Computed values

## RhIr3 [Pm-3m]
r²SCAN results
electric field gradient Vzz at Rh: 0.00 ×10²¹ V/m²

## Ca2Rh5GaB2 [P4/mbm]
r²SCAN results
electric field gradient Vzz at Ca: 5.08 ×10²¹ V/m²
(Vxx − Vyy)/Vzz at the Ca site: 0.45
abs(CQ) for Ca: 5.02 MHz
highest ν_NQR(Ca): 1.05 MHz
electric field gradient Vzz at Ga: 5.50 ×10²¹ V/m²
(Vxx − Vyy)/Vzz at the Ga site: 0.00

## HfTi4N4 [I4/m]
r²SCAN results
electric field gradient Vzz at Hf: 32.6 ×10²¹ V/m²
(Vxx − Vyy)/Vzz at the Hf site: 0.00
abs(CQ) for Hf: 2655 MHz
highest ν_NQR(Hf): 569 MHz
electric field gradient Vzz at Ti: -0.99 ×10²¹ V/m²
(Vxx − Vyy)/Vzz at the Ti site: 0.60

## MgAu6Zn8 [R-3]
r²SCAN results
electric field gradient Vzz at Mg: 2.34 ×10²¹ V/m²
(Vxx − Vyy)/Vzz at the Mg site: 0.00
abs(CQ) for Mg: 11.3 MHz
highest ν_NQR(Mg): 3.38 MHz

## Na2HgCdF8 [P-1]
r²SCAN results
electric field gradient Vzz at Na: -0.36 ×10²¹ V/m²
(Vxx − Vyy)/Vzz at the Na site: 0.69
abs(CQ) for Na: 0.897 MHz
highest ν_NQR(Na): 0.483 MHz
electric field gradient Vzz at Cd: 9.89 ×10²¹ V/m²
(Vxx − Vyy)/Vzz at the Cd site: 0.56

## CaEu(OH)2Cl2 [P3m1]
r²SCAN results
electric field gradient Vzz at Ca: 3.73 ×10²¹ V/m²
(Vxx − Vyy)/Vzz at the Ca site: 0.00
abs(CQ) for Ca: 3.68 MHz
highest ν_NQR(Ca): 0.789 MHz
electric field gradient Vzz at Eu: 14.8 ×10²¹ V/m²
(Vxx − Vyy)/Vzz at the Eu site: 0.00

## Ca2BiGaO6 [P21/c]
r²SCAN results
electric field gradient Vzz at Ca: -2.68 ×10²¹ V/m²
(Vxx − Vyy)/Vzz at the Ca site: 0.23
abs(CQ) for Ca: 2.64 MHz
highest ν_NQR(Ca): 0.562 MHz
electric field gradient Vzz at Bi: -4.81 ×10²¹ V/m²
(Vxx − Vyy)/Vzz at the Bi site: 0.87

## SrRhGa3 [P63/mmc]
r²SCAN results
electric field gradient Vzz at Ga: -5.56 ×10²¹ V/m²
(Vxx − Vyy)/Vzz at the Ga site: 0.85
abs(CQ) for Ga: 23.0 MHz
highest ν_NQR(Ga): 12.8 MHz

## MnCoZn2 [I4/mmm]
r²SCAN results
electric field gradient Vzz at Mn: 0.19 ×10²¹ V/m²
(Vxx − Vyy)/Vzz at the Mn site: 0.00
abs(CQ) for Mn: 1.51 MHz
highest ν_NQR(Mn): 0.454 MHz
electric field gradient Vzz at Co: 3.01 ×10²¹ V/m²
(Vxx − Vyy)/Vzz at the Co site: 0.00

## Ba3Ag3Ga [C2/m]
r²SCAN results
electric field gradient Vzz at Ga: 3.29 ×10²¹ V/m²
(Vxx − Vyy)/Vzz at the Ga site: 0.18
abs(CQ) for Ga: 13.6 MHz
highest ν_NQR(Ga): 6.84 MHz

## Rb2MnZrSe4 [Fddd]
r2SCAN+rVV10 results
electric field gradient Vzz at Rb: 2.28 ×10²¹ V/m²
(Vxx − Vyy)/Vzz at the Rb site: 0.15
abs(CQ) for Rb: 7.35 MHz
highest ν_NQR(Rb): 3.69 MHz
electric field gradient Vzz at Mn: -3.11 ×10²¹ V/m²
(Vxx − Vyy)/Vzz at the Mn site: 0.10

## Nb2BeGe [P21/m]
r²SCAN results
electric field gradient Vzz at Be: 0.11 ×10²¹ V/m²
(Vxx − Vyy)/Vzz at the Be site: 0.60
abs(CQ) for Be: 0.136 MHz
highest ν_NQR(Be): 0.072 MHz
electric field gradient Vzz at Ge: -1.34 ×10²¹ V/m²
(Vxx − Vyy)/Vzz at the Ge site: 0.42

## Ba2AgZn3Ga4 [P-4m2]
r²SCAN results
electric field gradient Vzz at Ba: 2.42 ×10²¹ V/m²
(Vxx − Vyy)/Vzz at the Ba site: 0.03
abs(CQ) for Ba: 13.8 MHz
highest ν_NQR(Ba): 6.92 MHz
electric field gradient Vzz at Ag: 3.10 ×10²¹ V/m²
(Vxx − Vyy)/Vzz at the Ag site: 0.00

## Th2BeC2 [I4/mmm]
r²SCAN results
electric field gradient Vzz at Th: 66.1 ×10²¹ V/m²
(Vxx − Vyy)/Vzz at the Th site: 0.00
abs(CQ) for Th: 4971 MHz
highest ν_NQR(Th): 1491 MHz
electric field gradient Vzz at Be: -1.07 ×10²¹ V/m²
(Vxx − Vyy)/Vzz at the Be site: 0.00

## SbNSe [P21/c]
r2SCAN+rVV10 results
electric field gradient Vzz at Sb: -27.7 ×10²¹ V/m²
(Vxx − Vyy)/Vzz at the Sb site: 0.62
abs(CQ) for Sb: 363 MHz
highest ν_NQR(Sb): 102 MHz
electric field gradient Vzz at N: -11.4 ×10²¹ V/m²
(Vxx − Vyy)/Vzz at the N site: 0.02

## Sc3NiZn8 [R3m]
r²SCAN results
electric field gradient Vzz at Ni: 0.51 ×10²¹ V/m²
(Vxx − Vyy)/Vzz at the Ni site: 0.00
abs(CQ) for Ni: 2.01 MHz
highest ν_NQR(Ni): 1.01 MHz

## ScPt2In [Cmcm]
r²SCAN results
electric field gradient Vzz at Sc: 2.73 ×10²¹ V/m²
(Vxx − Vyy)/Vzz at the Sc site: 0.14
abs(CQ) for Sc: 14.5 MHz
highest ν_NQR(Sc): 3.10 MHz
electric field gradient Vzz at In: -8.86 ×10²¹ V/m²
(Vxx − Vyy)/Vzz at the In site: 0.96

## Hf4InAsN2 [P-6m2]
r²SCAN results
electric field gradient Vzz at In: -23.5 ×10²¹ V/m²
(Vxx − Vyy)/Vzz at the In site: 0.00
abs(CQ) for In: 439 MHz
highest ν_NQR(In): 73.2 MHz
electric field gradient Vzz at As: 2.36 ×10²¹ V/m²
(Vxx − Vyy)/Vzz at the As site: 0.00

## Rh5Zn2SnB2 [P4/mbm]
r²SCAN results
electric field gradient Vzz at B: 0.38 ×10²¹ V/m²
(Vxx − Vyy)/Vzz at the B site: 0.55
abs(CQ) for B: 0.373 MHz
highest ν_NQR(B): 0.196 MHz

## Pb4Y3BiO14 [R-3m]
r²SCAN results
electric field gradient Vzz at Y: -7.67 ×10²¹ V/m²
(Vxx − Vyy)/Vzz at the Y site: 0.20
electric field gradient Vzz at Bi: -17.9 ×10²¹ V/m²
(Vxx − Vyy)/Vzz at the Bi site: 0.00
abs(CQ) for Bi: 183 MHz
highest ν_NQR(Bi): 30.5 MHz

## Ni3CuGa2 [P4/mmm]
r²SCAN results
electric field gradient Vzz at Cu: 1.48 ×10²¹ V/m²
(Vxx − Vyy)/Vzz at the Cu site: 0.00
abs(CQ) for Cu: 7.88 MHz
highest ν_NQR(Cu): 3.94 MHz
electric field gradient Vzz at Ga: -0.27 ×10²¹ V/m²
(Vxx − Vyy)/Vzz at the Ga site: 0.00

## TaCoAs [P-62m]
r²SCAN results
electric field gradient Vzz at Ta: -17.1 ×10²¹ V/m²
(Vxx − Vyy)/Vzz at the Ta site: 0.18
abs(CQ) for Ta: 1312 MHz
highest ν_NQR(Ta): 280 MHz
electric field gradient Vzz at Co: 0.98 ×10²¹ V/m²
(Vxx − Vyy)/Vzz at the Co site: 0.35

## Ba2YNbO6 [C2/m]
r²SCAN results
electric field gradient Vzz at Nb: 0.31 ×10²¹ V/m²
(Vxx − Vyy)/Vzz at the Nb site: 0.65
abs(CQ) for Nb: 2.40 MHz
highest ν_NQR(Nb): 0.386 MHz

## La3Pt8In [R3m]
r²SCAN results
electric field gradient Vzz at In: -3.88 ×10²¹ V/m²
(Vxx − Vyy)/Vzz at the In site: 0.00
abs(CQ) for In: 72.5 MHz
highest ν_NQR(In): 12.1 MHz

## AgRuSbO6 [C2/c]
r²SCAN results
electric field gradient Vzz at Sb: 5.40 ×10²¹ V/m²
(Vxx − Vyy)/Vzz at the Sb site: 0.31
abs(CQ) for Sb: 70.9 MHz
highest ν_NQR(Sb): 20.9 MHz

## SrZn4Sn3 [P4/mmm]
r²SCAN results
electric field gradient Vzz at Sr: 0.36 ×10²¹ V/m²
(Vxx − Vyy)/Vzz at the Sr site: 0.00
abs(CQ) for Sr: 2.66 MHz
highest ν_NQR(Sr): 0.443 MHz
electric field gradient Vzz at Zn: -2.08 ×10²¹ V/m²
(Vxx − Vyy)/Vzz at the Zn site: 0.44

## YPd2Al4 [Pnma]
r²SCAN results
electric field gradient Vzz at Y: 4.06 ×10²¹ V/m²
(Vxx − Vyy)/Vzz at the Y site: 0.61

## NiRhF6 [R-3]
r2SCAN+U results
electric field gradient Vzz at Ni: 0.061 ×10²¹ V/m²
(Vxx − Vyy)/Vzz at the Ni site: 0.00
abs(CQ) for Ni: 0.240 MHz
highest ν_NQR(Ni): 0.120 MHz
electric field gradient Vzz at Rh: 22.9 ×10²¹ V/m²
(Vxx − Vyy)/Vzz at the Rh site: 0.00

## CaRh4As2 [P42/mnm]
r²SCAN results
electric field gradient Vzz at Ca: -2.06 ×10²¹ V/m²
(Vxx − Vyy)/Vzz at the Ca site: 0.95
abs(CQ) for Ca: 2.03 MHz
highest ν_NQR(Ca): 0.393 MHz
electric field gradient Vzz at Rh: -5.67 ×10²¹ V/m²
(Vxx − Vyy)/Vzz at the Rh site: 0.66

## Ba2LaAlTe5 [Cmc21]
r2SCAN+rVV10 results
electric field gradient Vzz at La: 0.92 ×10²¹ V/m²
(Vxx − Vyy)/Vzz at the La site: 0.57
abs(CQ) for La: 4.59 MHz
highest ν_NQR(La): 0.950 MHz
electric field gradient Vzz at Al: -1.44 ×10²¹ V/m²
(Vxx − Vyy)/Vzz at the Al site: 0.19

## Ba2Ga5Ge [Cmcm]
r²SCAN results
electric field gradient Vzz at Ge: -9.23 ×10²¹ V/m²
(Vxx − Vyy)/Vzz at the Ge site: 0.54
abs(CQ) for Ge: 43.8 MHz
highest ν_NQR(Ge): 7.12 MHz

## FePtAs6 [C2/m]
r²SCAN results
electric field gradient Vzz at Fe: -1.44 ×10²¹ V/m²
(Vxx − Vyy)/Vzz at the Fe site: 0.79